orthorhombic NbWSi4 (space group Amm2), +2.25% biaxial strain in (010), no Poisson relaxation | DFT (PBEsol) | near-Fermi-level density of states (DOS, window half-width ≈ 0.2 eV) 0.620 states/eV per atom
tetragonal Hg3CdS2Te2 (space group P4/mmm), at the lattice parameters of Pb3CdS2Te2 | DFT (PBE) | near-Fermi-level density of states (DOS, window half-width ≈ 0.2 eV) 0.649 states/eV per atom